DFT results

- LiBaAs in P-6m2: HSE06 computed Eg (direct) 1.22 eV
- NbVO2Br4 in C2: HSE06 computed Eg (direct) 1.87 eV
- NaAlSn2P4 in I-4: HSE06 computed Eg (direct) 1.46 eV
- PbGe3Se4 in R3m: HSE06 computed Eg (direct) 0.62 eV